[HISS] C_i near the SiO2/4H-SiC interface on the polar c-plane faces, 1.0 Å into the amorphous SiO2 from interface 1, the Si face, (0001), of 4H-SiC against SiO2, bonded to 1 H + 1 O + 1 Si at charge +2, bonded to 1 O + 3 Si at charge -2 (remark: one site in one model; the defect moves or rebonds away from this site; the same calculation in HSE06 missed its lab check): effective electron correlation energy, U_eff, of the defect in charge state +1 = -0.67 eV
[r2SCAN+rVV10] 180° ferroelectric domain wall lying in the (10-10) plane of wurtzite ZnO, IDB* zigzag inversion domain boundary, +1% biaxial strain perpendicular to the c axis (remark: this method missed its lab check): expansion perpendicular to the domain wall = 6 pm
[r2SCAN+rVV10//rev-vdW-DF2] P2 on the (10-15) surface of ruthenium (remark: the same calculation in rev-vdW-DF2 missed its lab check; some starts fell apart, so it may be short-lived): formation energy relative to PH3(g) and H2(g) = -4.43 eV
[HSE06-D3//r2SCAN+rVV10] AlMe3 adsorbed on Ge(100)-(2×1), with one OH and one H on each dimer, and every OH on the same side of the row, coverage 0.78 × 10¹⁴ cm⁻², molecular state (remark: not checked against measurements; at best metastable, as a reacted form is lower in r2SCAN+rVV10): adsorption energy with respect to half a free trimethylaluminum dimer = -1.00 eV
[r2SCAN+rVV10] amorphous Al2O3 with a surface OH density of 7.2 nm⁻², N atom (bonded to 3 C, and to Al of the surface) of intact adsorbed NMe3, adsorbed at an areal density of 0.90/nm² (remark: one small patch, and a learned potential made the glass; the surface is metastable, as it has a lower form): shortest N–C bond = 1.48 Å, longest N–C bond = 1.49 Å, N(adsorbate)-Al(surface) bond distance = 2.10 Å, height relative to the topmost heavy atom of the surface before adsorption = 0.2 Å
[r2SCAN+rVV10] T-phase (P42/nmc) Hf0.5Zr0.5O2 (112) film with 8 layers of metal ions and vacuum on both sides, indexed using lattice parameters 3.6, 3.6 and 5.2 Å, alternating planes of hafnium and zirconium, uptake of 3 H2O per 37 Å² cell on each face (remark: not checked against measurements; it may have no barrier to the lower form; only metastable): interlayer spacing between cation layers 1 and 2 (numbered from the surface, averaged over both faces) = 1.684 Å, interlayer spacing between cation layers 2 and 3 (numbered from the surface, averaged over both faces) = 1.945 Å, interlayer spacing between cation layers 3 and 4 (numbered from the surface, averaged over both faces) = 1.786 Å, interlayer spacing between cation layers 4 and 5 (numbered from the surface, averaged over both faces) = 1.866 Å
[HSE06 ΔSCF on r2SCAN+rVV10 geometries] hydroxylated monoclinic ZrO2(-111), with 4.5 bridging OH per nm², C atom (bonded to O and Mo; one of 6 alike) of intact adsorbed Mo(CO)6, coverage 0.75 per nm² (remark: not checked against measurements; less sure, as electrons probably drifted into a level that the hole pulls down): core-level C 1s binding-energy shift (relative to C bonded to O and Mo in gaseous hexacarbonylmolybdenum) = -0.56 eV
[HSE06 ΔSCF on r2SCAN+rVV10 geometries] pristine (-111) facet of m-HfO2, N atom (in C6H18HfN3; bonded to 2 C and Hf, and to Hf of the surface; one of 2 alike) of the adsorbed product of the step Hf(NMe2)4 → Hf(NMe2)3* + NMe2*, adsorbed at an areal density of 0.76/nm² (remark: its lab check passed, but had no case like this; the product may have lower forms): N 1s core-level binding energy (CLBE, from the surface's pre-adsorption vacuum level, aligned to one measured peak) = 403.36 eV